{"formula": "OH-terminated α-cristobalite SiO2(101) with 4.9 single Si-OH groups per nm²", "case": "band of the bend of CH bonded to two C and Hf (mixed with the Si-O stretch of OH bonded to Si; the 5th highest in wavenumber of 6 such; 5 modes per cell) at the reacting site after the step O-H* + HfCp2Cl2 → O-Hf(C5H5)2Cl* + HCl, cell covering 1.6 square nanometres", "xc": "r²SCAN+rVV10", "remark": "such values missed their lab check in r2SCAN+rVV10; the product may have lower forms", "intensity-weighted mean harmonic frequency [cm⁻¹]": 937}